Within PET-OMAD-S (machine-learned potential), PdAu in R-3m (+1% biaxial strain in the (0001) plane) is found to have a total energy per atom referenced to zero strain of 2.259 meV atom⁻¹ and an average in-plane normal stress (+ tensile, − compressive) of 2.248 GPa.

CoCu in #166 (-0.75% uniaxial strain along [11-20]) was studied in MEAM (force field), where its total energy per atom referenced to zero strain equals 0.421 meV atom⁻¹ and its uniaxial stress (+ tensile, − compressive) equals -1.565 GPa.

Within optB88-vdW, a sheet of PbSe (+2.4% biaxial strain in its plane) is found to have a total energy per atom referenced to zero strain of 11.31 meV atom⁻¹ and an avg. in-plane σ2D (tension > 0) of 1.417 N/m.

Within MACE-MPA-0+D3(BJ) (machine-learned potential), Mg2CdZn3O6 in Cm (-1.5% uniaxial strain along [001]) is found to have a total energy per atom referenced to zero strain of 0.791 meV atom⁻¹ and a uniaxial stress (+ tensile, − compressive) of -1.307 GPa.

Within DFT (PBE), Zn₂SeTe in #160 (-3% biaxial strain in the (0001) plane, other dimensions held) is found to have a total energy per atom referenced to zero strain of 19.66 meV atom⁻¹ and an average in-plane normal stress (+ tensile, − compressive) of -4.085 GPa.

Within PET-MAD-S 1.6 (machine-learned potential), Li₁₂Au₄SO₁₁ in #38 (-0.75% uniaxial strain along [010]) is found to have a total energy per atom referenced to zero strain of 0.179 meV atom⁻¹ and a uniaxial stress (+ tensile, − compressive) of -0.711 GPa.

lead hafnium oxide in #160 (+2% biaxial strain in the (0001) plane) was studied in DFT-LDA, where its total energy per atom referenced to zero strain equals 9.768 meV atom⁻¹ and its average in-plane normal stress (+ tensile, − compressive) equals 5.716 GPa.

Within DFT (PBEsol), bismuth oxyselenide in #139 (-0.8% uniaxial strain along [001]) is found to have a total energy per atom referenced to zero strain of 0.474 meV atom⁻¹ and a uniaxial stress (+ tensile, − compressive) of -0.866 GPa.